First-principles data

According to RPBE on r2SCAN+rVV10 geometries, a shorted capacitor of tetragonal (P4mm) BaTiO3 (001) on SrO-ended SrRuO3(001) and under Pt(001) (17 cation planes thick, ending in TiO2, cubic perovskite SrRuO3 and fcc Pt strained to fit the film, abrupt single-domain model, polarized away from the top interface) (remark: not checked against measurements; sensitive to spin; a band edge is near the Fermi level in r2SCAN+rVV10, so carriers may spill into the film) has a normal component of the electric field within the film (negative if directed against the polarisation) of -0.8 MV/cm.
According to r2SCAN+rVV10, 2H-MoS2 (P63/mmc) with Fe on 4.17% of the Mo sites (7.7×10²⁰ cm⁻³) (bulk layered crystal, periodic array of neutral dopants, at the undoped r2SCAN+rVV10 lattice, lowest competing form, site symmetry -6m2) (remark: not checked against measurements) has an energy relative to the favored configuration with site symmetry mm2 of 0.09 eV, a ⟨dNN⟩ around Fe of 2.299 Å, a deviation of the iron position from the ideal site of 0.00 Å and a supercell magnetic moment per dopant atom of 2 Bohr magnetons.
According to r2SCAN, an O atom (bonded to 4 In; to 3 In and 1 Ga without the defect; 3.07 Å from the defect) at an O vacancy with one H 2.3 Å away (charge -1; as H on metal; the missing O was bonded to 4 In; the metals nearest to the vacant site are Ga at 1.6 Å, In at 2.2 Å, In at 2.3 Å, In at 2.6 Å and In at 3.7 Å) in a-InGaO (In:Ga = 3:1) (remark: such values missed their lab check; a learned potential made the glass; it may ionize in a larger cell; metals trap two of the electrons, and in HSE06 such forms are almost never as stable as charge +1; the sign means little, as η is near 1) has a nuclear quadrupole coupling constant C_Q of ¹⁷O of -2.93 MHz and an asymmetry ηQ of the quadrupole coupling tensor of 0.99.
According to TASK on r2SCAN geometries, Mg-doped BP (F-43m, 6.25% of B sites substituted, 2.7×10²¹ cm⁻³) (neutral dopants in a periodic supercell, undoped r2SCAN lattice parameters, without SOC) (remark: not checked against measurements) has a hole Fermi energy (Ev − EF) with the acceptors replaced by host atoms and their holes compensated by jellium of 0.622 eV.